First-principles data

1. the gas-phase reaction InH2(OMe) → InH + MeOH: PBE0-D3(BJ) (remark: not checked against measurements) enthalpy of activation, ΔH‡, at T = 298 K for one step 169.0 kJ/mol, entropy change from reactants to transition state at 298 K and 1 bar, one step 8 J/(mol K)
2. SiOCH, modeled as methylated amorphous SiO₂ with 2.8 Si-CH₃ and 1.4 OH per nm², (1,3-cyclohexadiene)(p-cymene)ruthenium adsorbed on a full inhibitor layer of acetic acid (bound by AcOH + OH* → C2H3O2* + H2O; 0.7 per nm²), 1.45 nm² slab cell, gas phase at 10 Pa: transition-state theory on r2SCAN+rVV10 (remark: not checked against measurements; one patch of a glass that a learned potential made; the slab may have a lower form; with estimated vibrations) base-10 logarithm of the equilibrium fractional coverage of the intact adsorbate at 250 °C, without reactions -8.6
3. wurtzite Al0.75Sc0.25N with Lu on 12.5% of the cation sites, stress-free, one quasi-random Al30Sc12Lu6N48 cell: r2SCAN+rVV10 (remark: this method missed its lab check) electronic dielectric constant in the basal plane 5.07, ion-clamped dielectric constant parallel to c 5.33
4. In-Zn-O in the amorphous phase (In:Zn at. ratio 2:1), O atom (bonded to 4 In; 3.25 Å from the defect) at an O vacancy (charge +2; the missing O was bonded to 4 In; nearest metals In at 2.0 Å, In at 2.1 Å, In at 2.3 Å, In at 2.6 Å and In at 3.4 Å): HSE06 on r2SCAN geometries (remark: such values missed their lab check; a learned potential made the glass) ¹⁷O quadrupolar coupling constant C_Q -2.11 MHz
5. CF₃* → CF₂* + F* on Mo(110): r2SCAN+rVV10//rev-vdW-DF2 (remark: not checked against measurements) ΔE_rxn (species adsorbed separately) -1.08 eV
6. am-InGaZnO₄, O atom (bonded to 1 In, 1 Ga and 2 Zn; 3.83 Å from the defect) at an O vacancy holding two H (charge +2; as one H on metal and a hydroxyl; the missing O was bonded to 1 Ga and 3 Zn; nearest metals Zn at 1.8 Å, Zn at 1.9 Å, Zn at 2.7 Å, Ga at 3.1 Å and In at 3.4 Å): LAK on r2SCAN geometries (remark: such values missed their lab check; a learned potential made the glass) ¹⁷O quadrupolar coupling constant C_Q 3.42 MHz
7. O-vacancy defect in a-In-Ga-Zn-O of metal composition In:Ga:Zn = 2:3:1 (atomic), independent structural model 1 with 174 atoms: r²SCAN (remark: a learned potential made the glass; not checked against measurements) mean ΔE over all O sites (local relaxation only, reference: most stable form found), charge +2 2.03 eV, standard deviation of the site-resolved energy over all O sites for q = +2, each only locally relaxed 0.85 eV
8. TaCl₃_ad on N-term. ε-TaN(101̄1): r2SCAN+rVV10//rev-vdW-DF2 (remark: the same calculation in rev-vdW-DF2 missed its lab check) E_ads (negative if bound) -5.88 eV, formation energy relative to Ta(s), HCl(g) and H₂(g) -6.01 eV
9. cubic CdTe (F4̄3m, #216), P_Te at the ISF on the (111) plane, in the q = -1 charge state: r²SCAN (remark: not checked against measurements) dopant segregation energy at the site closest to the fault plane, taken from the side of the polar fault with the lower dopant energy, negative values meaning segregation is favored 0.028 eV, minimum segregation energy over sites near the planar fault, for the side of the polar fault on which the defect has the lower energy, negative if bound to the fault 0.009 eV
10. rutile MgF2 (P42/mnm), interstitial Zn: DD-RSH-CAM (remark: a further charge may be stable; a lower state may be missing; this method missed its lab check) lower limit of the stable charge states 0.00 e
11. gaseous PCl2(SH), name: dichloro(sulfanyl)phosphine: binary-encounter-Bethe (BEB) theory on Hartree-Fock orbitals with an ωB97M-V threshold (remark: not checked against measurements) total electron-impact ionization cross section at the peak 13.0 Å², electron ionization (EI) cross-section peak energy 67 eV
12. monoclinic ordered Hf₀.₅Zr₀.₅O₂ (P2₁, #4), germanium-for-hafnium substitution (Ge_Hf), chemically ordered alloy: DD-RSH-CAM Ge–O nearest-neighbour bond length for charge +2 1.81 Å, Ge off-site displacement, q = +2 0.36 Å, Ge–O nearest-neighbour bond length for charge 0 1.85 Å, Ge off-site displacement, q = 0 0.24 Å, Ge–O nearest-neighbour bond length for charge -2 1.92 Å, Ge off-site displacement, q = -2 0.32 Å